{"compound": "double perovskite Cs2KAgF6", "method": "r²SCAN", "average silver spin moment with its induced spin polarisation included [μB]": 2}
{"compound": "Ca5VO6", "space_group": "C2/m", "method": "r2SCAN+U", "average vanadium spin moment with its induced spin polarisation included [μB]": 3}
{"compound": "CeCd2MnO6", "space_group": "P21/c", "method": "r2SCAN+U", "average manganese spin moment with its induced spin polarisation included [μB]": 3}
{"compound": "Sr3Fe2IrO9", "space_group": "P-3m1", "method": "r²SCAN", "average iron spin moment with its induced spin polarisation included [μB]": 4.61, "average iridium spin moment with its induced spin polarisation included [μB]": 3.04}
{"compound": "NaCo(SO4)F·2H2O", "space_group": "P21/m", "method": "r2SCAN+U", "average cobalt spin moment with its induced spin polarisation included [μB]": 3}
{"compound": "Cu5MnBr12", "space_group": "C2/m", "method": "r2SCAN+U+rVV10", "average manganese spin moment with its induced spin polarisation included [μB]": 5}
{"compound": "CsReCl6", "space_group": "R-3", "method": "r²SCAN", "average rhenium spin moment with its induced spin polarisation included [μB]": 1.98}
{"compound": "MgFeTeO6", "space_group": "P312", "method": "r2SCAN+U", "average iron spin moment with its induced spin polarisation included [μB]": 4}
{"compound": "CaMn2Cl6", "space_group": "C2/m", "method": "r2SCAN+U+rVV10", "average manganese spin moment with its induced spin polarisation included [μB]": 5}
{"compound": "EuBeH4", "space_group": "Pnma", "method": "r2SCAN+U", "average europium spin moment with its induced spin polarisation included [μB]": 7}
{"compound": "(VO)2F4·3H2O", "space_group": "C2/c", "method": "r2SCAN+U+rVV10", "average vanadium spin moment with its induced spin polarisation included [μB]": 1}
{"compound": "Ca3EuBr8", "space_group": "R-3m", "method": "r2SCAN+U", "average europium spin moment with its induced spin polarisation included [μB]": 6.97}
{"compound": "Rb2OsCl6", "space_group": "I4/mmm", "method": "r2SCAN+rVV10", "average osmium spin moment with its induced spin polarisation included [μB]": 2}
{"compound": "Li2SrRu2O7", "space_group": "I4/mmm", "method": "r²SCAN", "average ruthenium spin moment with its induced spin polarisation included [μB]": 2.54}
{"compound": "AgTeS2O8", "space_group": "C2/m", "method": "r2SCAN+rVV10", "average tellurium spin moment with its induced spin polarisation included [μB]": 1}
{"compound": "ScHfAl2", "space_group": "Cmmm", "method": "r²SCAN", "average scandium spin moment with its induced spin polarisation included [μB]": 0.54}